Crystal  Symmetry  Case  Theory  Remark  Result
vacancy-compensated Na-doped wurtzite ZnO (Na on 4.17% of cation sites, vacancies on 2.08% of O sites)  -  stress-free, one quasi-random Zn46Na2O47 cell  HSE06 on r²SCAN+rVV10 geometries  this method missed its lab check  theoretical E_gap (counting any defect levels) 2.5 eV
the reactant complex of the gas-phase protolysis BBr3 + PH3 → BBr2PH2 + HBr  -  singlet  r²SCAN-D4//ωB97X-D3(BJ)  not checked against measurements  relative enthalpy ΔH at 298 K (isolated reactants taken as zero) -47.2 kJ mol⁻¹
sphalerite (ZnS)  -  Nb_Zn center  r²SCAN with HSE06 band edges  less sure for a partly filled d or f shell; the host's gap may be too narrow  transition level ε(+1/+2) measured from the VBM 0.82 eV; transition level ε(+1/+2) measured down from the CBM 2.55 eV; transition level ε(0/+1) measured from the VBM 2.73 eV; transition level ε(0/+1) measured down from the CBM 0.65 eV
fivefold-coordinated site on the α-AlF3 (01-12) surface  -  ligand transfer F* + SiCl4 → Cl* + SiFCl3, which hands Cl to a top Al atom (originally bonded to 5 F; already with 2 Cl in place of as many F), 1.92 nm² cell  r²SCAN+rVV10  other bonds change too  Bader charge of the reacting Al atom in the activated complex 2.62 e; Bader charge of the reacting F atom in the activated complex -0.91 e; Bader charge of the reacting Si atom in the activated complex 3.02 e; Bader charge of the reacting Cl atom in the activated complex -0.74 e
amorphous In-Ga oxide (In:Ga = 1:2)  -  O atom (bonded to 1 In and 2 Ga; 3.37 Å from the defect) at interstitial H (charge -1; as a hydroxyl; nearest metals Ga at 2.5 Å, In at 2.6 Å, Ga at 2.8 Å, In at 2.9 Å and Ga at 2.9 Å)  LAK on r²SCAN geometries  such values missed their lab check; a learned potential made the glass; metals trap two of the electrons, and in HSE06 such forms are almost never as stable as charge +1; includes a lasting rearrangement of the glass  C_Q(¹⁷O) 5.41 MHz
4-atom magnesium cluster adsorbed on the α-cristobalite SiO2(101) surface bearing 2.4 trimethylsiloxy and 2.4 OH groups per nm²  -  lowest form found, unreacted with the surface  r²SCAN+rVV10  this method missed its lab check; an atom lies within the surface; may include a change of the surface itself; includes the cost of raising sunken adatoms to the surface; includes a change of depth between the clusters  detachment energy of one atom to an isolated adatom 0.64 eV
α-Al2O3  R-3c  interstitial Ni, charge +2, spin 1, about S6 symmetry, nucleus: Al with 6 O at 1.83 to 2.03 Å, 3.69 Å from the atom with the most spin, mean of 6 alike  PBEsol on HSE06 geometries  -  ²⁷Al nuclear quadrupole coupling constant (NQCC) 2.63 MHz; atomic spin population (Voronoi partitioning) 0.003 electrons
amorphous In-Ga-Zn-O (In:Ga:Zn = 4:1:1)  -  O atom (bonded to 2 In and 2 Ga; 3.60 Å from the defect) at an O vacancy holding two H (charge +2; as one H on metal and a hydroxyl; the missing O was bonded to 3 In and 1 Zn; nearest metals In at 2.1 Å, In at 2.3 Å, Zn at 2.3 Å, In at 2.6 Å and Ga at 3.3 Å)  r²SCAN  such values missed their lab check; a learned potential made the glass  C_Q(¹⁷O) -3.79 MHz; quadrupolar asymmetry 0.73
gaseous TiCl4(thf)  -  name: tetrachloro(tetrahydrofuran)titanium  ωB97M-V//ωB97X-D3(BJ)  -  Ti 3d AO contribution to the excess-electron MO (optimized anion) 76 %; Cl 3p AO contribution to the excess-electron MO (optimized anion) 16 %; excess-electron orbital weight outside the occupied free-atom shells (relaxed anion) 7 %; RMS radius of the excess-electron orbital in the relaxed anion 1.3 Å
an O vacancy near the interface of amorphous Al2O3 on amorphous SiO2  -  5.2 Å into the amorphous Al2O3 from interface 1, total charge 0, reaction: among the atoms of the O vacancy + H2, a step that breaks Al-O, Al-H, Al-H, Al-O, Al-H and Al-O and forms Al-O, Al-O, Al-O and Al-H  r²SCAN + transition-state theory with a kT/h prefactor  one path at one site in one model; a more direct path may be much lower; more than one step, with one saddle converged; not checked against measurements  common logarithm of the forward rate coefficient in s⁻¹, with zero-point correction, at 125 °C 1.7; common logarithm of the forward rate coefficient in s⁻¹, with zero-point correction, at 400 °C 6.5
subsurface B interstitial at the Al-terminated Al3Ti(110) surface  -  1.4 B atoms/nm², most stable site up to 2.15 Å deep  rev-vdW-DF2  this method missed its lab check on pure metals  absorption energy of B relative to BH3(g) − 3/2 H2(g) (negative = exothermic) -0.56 eV; energy referenced to boron adsorbed on the surface -0.82 eV
NH2/H-terminated Si(100)-(2×1) (one of each per dimer, all NH2 on one side of the row)  -  etch step (*Si)2(*SiH)Si(NH2) + HCl(g) → (*Si)2(*SiH)SiCl + NH3(g) (HCl replacing NH2), 1.18 nm² cell  HSE06-D3(BJ)//r²SCAN+rVV10 with a ωB97M-V cluster correction  not checked against measurements  reaction energy from separated reactants to separated products -0.71 eV; adsorbed product complex energy with respect to the isolated reactants -0.97 eV; desorption energy of the gas-phase product 0.26 eV
HF-modified GaN(0001) (5.7 HF adsorbed per nm², top Ga initially 75% NH2-capped and 25% NH3-capped)  -  1.05 nm² cell  r²SCAN+rVV10  the polar slab has an unscreened field  mean Bader charge per added hydrogen atom bonded to 1 N 0.43 e; mean H-N bond distance for added H coordinated to 1 N 1.027 Å
amorphous oxide of In and Ga in the atomic ratio 1:1  -  Ga atom (bonded to 4 O; 3.05 Å from the defect) at an O vacancy holding two H (charge +2; as one H on metal and a hydroxyl; the missing O was bonded to 3 Ga; nearest metals Ga at 1.9 Å, Ga at 2.0 Å, Ga at 2.4 Å, In at 3.3 Å and Ga at 3.3 Å)  r²SCAN  such values missed their lab check; a learned potential made the glass  ⁷¹Ga C_Q 12.1 MHz; quadrupolar asymmetry 0.24
bare (0001)-oriented β-Si3N4 surface  -  C atom (in CHO; bonded to H and O, and to N of the surface) of reacted HCOOH (split into OH (on Si) and CHO (on N and Si)), coverage 0.67 per nm²  r²SCAN ΔSCF on r²SCAN+rVV10 geometries  its lab check passed, but had no case like this; the surface is metastable, as it has a lower form; other products may be lower; less sure, as electrons probably drifted into a level that the hole pulls down  C 1s binding energy (referenced to the vacuum level of the adsorbate-free surface, calibrated to one measured line) 293.67 eV
the reaction CH3CH2OH* → CH3CHOH* + H* on Ru(0001) precovered with 5.9 Cl per nm²  -  1.02 nm² cell  harmonic transition-state theory on r²SCAN+rVV10//rev-vdW-DF2  the same calculation in rev-vdW-DF2 missed its lab check on clean surfaces' barriers; any barrier to entering the layer is left out  log10 γ (reaction probability per gas-phase collision with the surface, no blocking by the layer, 300 °C) -2.2